Simulation summary

LAK on r2SCAN geometries gives an O atom (bonded to 3 In; 3.34 Å from the defect) at an O vacancy holding one H (charge +1; as H on metal; the missing O was bonded to 2 In, 1 Ga and 1 Zn; nearest metals Ga at 2.0 Å, In at 2.0 Å, In at 2.5 Å, Zn at 2.8 Å and Zn at 3.5 Å) in low-density non-crystalline InGaZnO₄ (mass density 4.75 g/cm³) (remark: such values missed their lab check; a learned potential made the glass) a nuclear quadrupole coupling constant C_Q of ¹⁷O of 5.29 MHz.